{"compound": "Ba4CuAuBi2", "space_group": "P4/mmm", "method": "HSE06 hybrid DFT", "calculated band gap [eV]": 0.4}
{"compound": "Ba2SrFe3O9", "space_group": "P-3m1", "system": "+2.25% shear strain between [11-20] and [1-100]", "method": "DFT (PBEsol)", "net magnetic moment [μB/atom]": 0.7}
{"compound": "Mn2MoS2Se4", "space_group": "P3m1, trigonal", "method": "PBEsol+SOC", "calculated band gap [eV]": 0.0}
{"compound": "AgAuGaBO4", "space_group": "I-4, tetragonal", "method": "DFT (PBEsol)", "density of states within about 0.2 eV of the Fermi level [states/eV per atom]": 0.383}